Q: What does r²SCAN give for a vanadium substitutional on Cr (site 3 of 7) in Mo3Cr13 [Amm2] (on 1 of 26 sublattice sites) (remark: doubtful: the cells may differ in a second way, such as a distortion that only some of them made, so their differences needn't come from the stated change)?
A: The mean distance between the dopant and its 14 nearest neighbours is 2.678 Å.

Q: What does r²SCAN give for a Ti substitutional on Nb (Ti_Nb) in A15 Nb3Sn (on 1 of 24 sublattice sites) (remark: doubtful: the cells may differ in a second way, such as a distortion that only some of them made, so their differences needn't come from the stated change)?
A: The mean distance between the dopant and its 14 nearest neighbours is 3.076 Å.

Task: estimate the r²SCAN result for a Fe substitutional on Mo (Fe_Mo) in WMo2Cr [P4/mmm] (on 1 of 16 sublattice sites) (remark: doubtful: the cells may be in different spin or electronic states, so their differences needn't come from the stated change).
Answer: mean distance between the dopant and its 14 nearest neighbours 2.840 Å and relative variation of the volume per atom -0.366 %